Simulation summary

r2SCAN meta-GGA run on amorphous InGaZnO4 (a-InGaZnO4), In atom (neighbours O at 2.12, 2.14, 2.19, 2.20, 2.22 and 2.33 Å; nearest metal In at 3.16 Å; 4.0 Å from the defect) at an O vacancy (charge +1; the missing O was bonded to 2 Ga and 1 Zn; nearest metals Ga at 1.8 Å, Ga at 1.8 Å, Zn at 2.4 Å, Ga at 3.9 Å and In at 3.9 Å) (remark: not checked against measurements; a learned potential made the glass; this method's Ga and In couplings were 30 to 70% too small in two measured radicals; the isotropic part lacks core polarization; this form is never the stable one in HSE06) finished: isotropic hyperfine parameter a for In-115 = -15.0 MHz, A_min(¹¹⁵In) (hyperfine principal value of smallest magnitude) = -14.0 MHz, principal ¹¹⁵In hyperfine coupling constant of intermediate magnitude = -15.4 MHz, ¹¹⁵In A-tensor principal value (largest by absolute value) = -15.5 MHz